[DFT (PBE)] CrMnP2 (P-3m1, trigonal): energy of formation = -0.49 eV per atom
[DFT (PBE)] ZnY2SnS6 (P-6m2, hexagonal): density = 3.798 g/cm³, mean distance to the nearest neighbour = 2.525 Å, lattice constant a = 4.360 Å, lattice constant c = 14.72 Å, mean distance from the Zn site to its 5 nearest neighbours = 2.490 Å
[MACE-MPA-0 (machine-learned potential)] InGa2AlO6 (R3, rhombohedral), R3 order with 50% unlike pairs: energy relative to the R3 order with 100% unlike pairs = 9.527 meV/atom
[rev-vdW-DF2] GeSi4C4Sn (P3m1), -0.75% biaxial strain in the (0001) plane: energy relative to the unstrained cell = 2.035 meV/atom, mean in-plane stress, positive in tension = -3.265 GPa
[DFT (PBEsol)] rock salt AlSb: density of states within about 0.2 eV of the Fermi level = 0.548 states/eV per atom, mean Fermi velocity = 8.884 10⁵ m/s
[DFT (PBEsol)] AgScF4 (P4/mmm, tetragonal), at 16 GPa: volume = 14.1 Å³ per atom
[MACE-MPA-0 (machine-learned potential)] MgSiN2 (R-3m, rhombohedral): energy of formation = -0.95 eV per atom
[DFT (r2SCAN)] Sr2N (R-3m, rhombohedral): volume = 29.9 Å³ per atom